Calculated properties

Within r2SCAN+rVV10, ordered BeGeAs1.5P0.5 in C2 is found to have a shear modulus of 62 GPa and a Young's modulus of 148 GPa. SrCaTl in Pnma was studied in r²SCAN, where its shear modulus equals 12 GPa and its Young's modulus equals 31 GPa. Within r²SCAN, HfTa6Mo5 in Immm is found to have a shear modulus of 71 GPa and a Young's modulus of 192 GPa. Within r2SCAN+rVV10, LaY3Sc4O12 in Pm is found to have a shear modulus of 89 GPa and a Young's modulus of 229 GPa. Fe2CoAl in Pmmm was studied in r²SCAN, where its shear modulus equals 73 GPa and its Young's modulus equals 189 GPa. SrPd2Ga2 in P4/nmm was studied in r²SCAN, where its shear modulus equals 21 GPa and its Young's modulus equals 58 GPa. Within r²SCAN, ErMgAg in P-62m is found to have a shear modulus of 21 GPa and a Young's modulus of 58 GPa. Zr2MoIn in Fm-3m was studied in r²SCAN, where its shear modulus equals 37 GPa and its Young's modulus equals 101 GPa. KBaCoF6 in F-43m was studied in r2SCAN+U, where its shear modulus equals 24 GPa and its Young's modulus equals 62 GPa. Within r2SCAN+rVV10, AuGaSn in P4/nmm is found to have a shear modulus of 14 GPa and a Young's modulus of 40 GPa. Mn2SiO4 in Pnma was studied in r²SCAN, where its shear modulus equals 51 GPa and its Young's modulus equals 135 GPa. In the lab, Mn2SiO4 (Pnma) shows a shear modulus of 54 GPa (olivine, single crystal, 298 K, isotropic average). Fe3Zn5 in Cmmm was studied in r²SCAN, where its shear modulus equals 55 GPa and its Young's modulus equals 144 GPa. Within r²SCAN, NaSb in P21/c is found to have a shear modulus of 11 GPa and a Young's modulus of 28 GPa. Within r2SCAN+rVV10, Cu2ZnSnTe2Se2 in C2 is found to have a shear modulus of 25 GPa and a Young's modulus of 66 GPa. MgMnGa4Se8 in P-4 was studied in r2SCAN+rVV10, where its shear modulus equals 22 GPa and its Young's modulus equals 55 GPa. Within r²SCAN, Sr3GeO in Pnma is found to have a shear modulus of 36 GPa and a Young's modulus of 86 GPa. TiVCu in P4/nmm was studied in r²SCAN, where its shear modulus equals 62 GPa and its Young's modulus equals 160 GPa. Nd2Mg in Cmcm was studied in r²SCAN, where its shear modulus equals 20 GPa and its Young's modulus equals 51 GPa. Within r2SCAN+rVV10, TlIBr in I4/mmm is found to have a shear modulus of 5 GPa and a Young's modulus of 14 GPa. Within r²SCAN, BaGa2GeSe6 in P1 is found to have a shear modulus of 14 GPa and a Young's modulus of 37 GPa. Within r²SCAN, CaBi2Se4 in R-3m is found to have a shear modulus of 16 GPa and a Young's modulus of 40 GPa. Within r²SCAN, NiRhAs in P4/nmm is found to have a shear modulus of 72 GPa and a Young's modulus of 193 GPa. Within r2SCAN+rVV10, Bi2CuO4 in P4/ncc is found to have a shear modulus of 29 GPa and a Young's modulus of 76 GPa. Within r2SCAN+rVV10, BiAs2Te3 in P-3m1 is found to have a shear modulus of 23 GPa and a Young's modulus of 57 GPa. Ti2WGe2 in P4/mbm was studied in r²SCAN, where its shear modulus equals 89 GPa and its Young's modulus equals 228 GPa. Within r2SCAN+U, Ba2Cu(PO4)2 in C2/m is found to have a shear modulus of 27 GPa and a Young's modulus of 72 GPa. Na3HgBi in P2_1/m was studied in r2SCAN+rVV10, where its shear modulus equals 11 GPa and its Young's modulus equals 28 GPa. Within r2SCAN+rVV10, Fe5Al6 in I4/mmm is found to have a shear modulus of 103 GPa and a Young's modulus of 244 GPa. Within r2SCAN+rVV10, CsPrMnTe3 in Cmcm is found to have a shear modulus of 12 GPa and a Young's modulus of 31 GPa. Within r2SCAN+rVV10, Pd7InGa2 in I4/mmm is found to have a shear modulus of 47 GPa and a Young's modulus of 128 GPa. Within r²SCAN, Y4NiS3 in P2/c is found to have a shear modulus of 47 GPa and a Young's modulus of 118 GPa. ordered Ba0.25Sr0.75O in Cmmm was studied in r²SCAN, where its shear modulus equals 52 GPa and its Young's modulus equals 130 GPa.